Calculated properties

* Ni₂AuSe₃ (nickel gold selenide) [P-3m1]: r²SCAN+SOC DOS within ~0.4 eV of EF 0.342 states/eV per atom
* USb2O6 [C2/m], sheet, 2 layers: r²SCAN+D3(BJ) cleaving energy 0.57 J m⁻²
* Tl₃Al₂GaSe₄Te₂ [Cm]: PET-OMAD-S+D3(BJ) (machine-learned potential) VRH shear modulus G 16.43 GPa, VRH Young's modulus 42.40 GPa, frequency of the highest optical mode at Γ in the computed cell 381.8 cm⁻¹, energy of mixing ΔE_mix (reference states: Tl₃Ga₃Se₄Te₂ and Tl₃Al₃Se₄Te₂, both in space group Cm) -15.97 meV/atom, Poisson's ratio νH in the Hill approximation 0.290
* Hg₄Tl₈TeSeO₂ [C2/m]: GGA-PBEsol ρ 9.990 g/cm^3, average nearest-neighbor distance 2.799 Å, a 14.70 Å, lattice parameter b 8.012 Å, lattice constant c 9.121 Å, ∠(a, c) of the conventional cell 124.1 deg
* intermetallic SrAu₃Zn₂ [P6/mmm]: HISS+SOC DOS within ~0.4 eV of EF 0.329 states/eV per atom
* Ti₅Sb₃ (titanium antimonide) [I4/mcm], (1 0 1) surface, 9.6 Å thick film: HSE (remark: doubtful: it includes the strain energy of another functional's geometry) surface energy σ 0.95 J m⁻²
* Mg₃Sc₂SiO₈ [Cm]: rigid-ion Morse (force field) bulk modulus 164 GPa
* intermetallic Sc₂CoGa [Fm-3m]: HSE (remark: not the ground state) DOS within ~0.4 eV of EF 0.359 states/eV per atom, near-EF spin polarization 0.18 %, max. atomic spin moment ms 1.893 Bohr magnetons
* HgZn₃SeTe₃ [P3m1], I_Te (next to 1 Hg and 3 Zn), 1/12 substitution: r²SCAN+rVV10 substitutional energy 0.89 eV
* TaSn2Pt2Se10 [P-3m1], neutral F interstitial, 45-atom cell, from the pure elements: rVV10 defect formation enthalpy ΔHf -2.97 eV
* ScHfN₂ (scandium hafnium nitride) [P4/mmm], Pb_Hf, 1/8 substitution: GGA-PBEsol DOS within ~0.4 eV of EF 0.195 states/eV per atom
* ordered In₀.₄Al₀.₆Sb [I-4m2], (1 0 0) surface, 8.9 Å thick film: HISS (remark: doubtful: it includes the strain energy of another functional's geometry) surface energy σ 0.59 J m⁻²
* Mg2ZnNiF8 [P-1]: r²SCAN a 4.647 Å, lattice parameter b 5.561 Å, lattice constant c 5.563 Å, ρ 4.076 g/cm^3, average nearest-neighbor distance 1.983 Å, average distance from Ni to its 6 nearest neighbors 2.007 Å
* Ba2Pd3As3 [Immm], Cs substituting for Ba (next to 8 As and 6 Pd), 1 in 8: r²SCAN a 4.464 Å, lattice parameter b 4.567 Å, lattice constant c 36.17 Å, mean dopant-site bond length (CN = 14) 3.487 Å, relative change in mean atomic volume 1.018 %
* ZrMnGe [Pnma], (010) surface, 3.7 Å film: PET-OMat-S (machine-learned potential) surface energy σ 1.90 J m⁻²
* MgPbSSe [P2/m], neutral v_S, 32-site supercell, all Δμ = 0 relative to the elemental phases: HSE (remark: doubtful: it includes the strain energy of another functional's geometry) defect formation enthalpy ΔHf 2.43 eV
* Li₂BaGeO₄ [I-42m], (1 0 0) surface, 10.8 Å thick film: SevenNet-0 (machine-learned potential) surface energy σ 0.75 J m⁻²
* IrCo₃Si₂ (iridium cobalt silicide) [Pmc2₁], neutral Si_Co (next to 4 Co, 4 Ir and 5 Si), 24-site supercell, all Δμ = 0 relative to the elemental phases: GGA-PBEsol defect formation enthalpy ΔHf 0.44 eV
* RhNi3 [I4/mmm]: SevenNet-l3i5 (machine-learned potential) (remark: without LO-TO splitting) top zone-centre optical mode 260 cm⁻¹
* La3Pd3Ge [Imm2]: r²SCAN DOS within ~0.2 eV of EF 0.546 states/eV per atom
* V6SnGe [Pm-3], Zn substituting for Ge, 1 in 4: GGA-PBEsol DOS within ~0.4 eV of EF 1.332 states/eV per atom
* Sc₅Si₃ (scandium silicide) [P6₃/mcm], Ti_Sc (8-fold site), 1/30 substitution: r²SCAN+SOC DOS within ~0.4 eV of EF 0.632 states/eV per atom
* ordered Mg₀.₅Zn₀.₅La [Fm-3m], (1 1 0) surface, 8.0 Å thick film: GGA-PBEsol surface energy σ 0.84 J m⁻²
* intermetallic Ca₂La₂Ru [P4/mmm], neutral Ca_La, 30-site supercell, all Δμ = 0 relative to the elemental phases: PET-MAD-S 1.6 (machine-learned potential) defect formation enthalpy ΔHf 0.37 eV